Within GGA-PBEsol, rammelsbergite (NiAs2) is found to have a N(E) within ~0.2 eV of EF of 0.408 states/eV per atom.

ErTlSeTe (R3m) was studied in r2SCAN meta-GGA, where its N(E) within ~0.2 eV of EF equals 0.199 states/eV per atom, its avg. Fermi velocity vF equals 0.975 10⁵ m/s, its spin polarisation near the Fermi level equals -67.14 % and its max. atomic spin moment ms equals 2.922 μB.

A 2D sheet of ZrTiSe2Te2 (Pm) (1 layer) was studied in PBE+D3(BJ) (remark: doubtful), where its N(E) within ~0.2 eV of EF equals 0.299 states/eV per atom.

orthorhombic TiNiSi(001) (Pnma) (10.4 Å film) was studied in GGA-PBEsol, where its N(E) within ~0.2 eV of EF equals 0.826 states/eV per atom.

γ-TiCu (P4/nmm) was studied in GGA-PBE, where its N(E) within ~0.2 eV of EF equals 0.624 states/eV per atom and its avg. Fermi velocity vF equals 3.781 10⁵ m/s.

Within GGA-PBEsol, Ta(001) (Im-3m) (6.6 Å film) is found to have a N(E) within ~0.2 eV of EF of 1.261 states/eV per atom.

Cu3Zn(11-20) (R-3m) (6.4 Å film) was studied in GGA-PBE, where its N(E) within ~0.2 eV of EF equals 0.375 states/eV per atom.

Within r2SCAN+rVV10, Ti4AgCu(110) (P4/mmm) (6.2 Å film) is found to have a N(E) within ~0.2 eV of EF of 1.608 states/eV per atom.

SnCd2Se2Te (P-3m1) was studied in GGA-PBEsol, where its N(E) within ~0.2 eV of EF equals 0.132 states/eV per atom.

Within GGA-PBEsol, the (001) surface of CoNiSi2 (P21) (13.3 Å film) is found to have a N(E) within ~0.2 eV of EF of 0.476 states/eV per atom.

Within r2SCAN meta-GGA, a 2D sheet of TiSTe (P3m1) (4 layers) (remark: doubtful) is found to have a N(E) within ~0.2 eV of EF of 0.320 states/eV per atom.

Co3Si(0001) (P63/mmc) (3.9 Å film) was studied in r2SCAN+rVV10, where its N(E) within ~0.2 eV of EF equals 1.680 states/eV per atom.

Cu2NiSn (Pmmn) was studied in PW91, where its N(E) within ~0.2 eV of EF equals 0.418 states/eV per atom.

A 2D sheet of 2H-LaBr2 (P63/mmc) (1 layer) was studied in PBE+D3(BJ), where its N(E) within ~0.2 eV of EF equals 1.486 states/eV per atom.

Within GGA-PBEsol, BaCr2As2(101) (I4/mmm) (11.5 Å film) (remark: not the ground state) is found to have a N(E) within ~0.2 eV of EF of 0.720 states/eV per atom, a spin polarisation near the Fermi level of -13.12 % and a max. atomic spin moment ms of 2.952 μB.

Within r2SCAN meta-GGA, a thin film exposing the (110) face of Li (about 10 Å thick, with Na for the outermost Li) is found to have a N(E) within ~0.2 eV of EF of 0.465 states/eV per atom.

AlBAsSb (R3m) was studied in r2SCAN+D3(BJ), where its N(E) within ~0.2 eV of EF equals 0.161 states/eV per atom and its avg. Fermi velocity vF equals 3.910 10⁵ m/s.

4H-Cu(0001) (P63/mmc) (10.4 Å film) was studied in PBEsol+D3(BJ) (remark: doubtful), where its N(E) within ~0.2 eV of EF equals 0.324 states/eV per atom.

ZrNbC2 (R-3m) was studied in GGA-PBE, where its N(E) within ~0.2 eV of EF equals 0.325 states/eV per atom and its avg. Fermi velocity vF equals 6.201 10⁵ m/s.

TaNb2C3(001) (I4/mmm) (13.5 Å film) was studied in PW91, where its N(E) within ~0.2 eV of EF equals 0.326 states/eV per atom.

Within DFT-LDA, NiCuAl2(110) (P4/mmm) (4.1 Å film) is found to have a N(E) within ~0.2 eV of EF of 0.357 states/eV per atom.

Within WC, a thin film exposing the (10-10) face of LiAg (about 8 Å thick, with Au for the outermost Li) is found to have a N(E) within ~0.2 eV of EF of 0.291 states/eV per atom.

Within AM05, PtCu5(100) (C2/m) (20.9 Å film) is found to have a N(E) within ~0.2 eV of EF of 0.329 states/eV per atom.

LiRh(11-20) (P-6m2) (6.6 Å film) was studied in GGA-PBE (remark: doubtful), where its N(E) within ~0.2 eV of EF equals 1.116 states/eV per atom.